{"compound": "AgSn2Te3", "space_group": "Immm, no. 71", "method": "r2SCAN meta-GGA", "V/N [A^3/atom]": 29.2}
{"compound": "perovskite ErScO3", "method": "HSE06 hybrid DFT", "formation energy from the elements [eV per atom]": -3.72}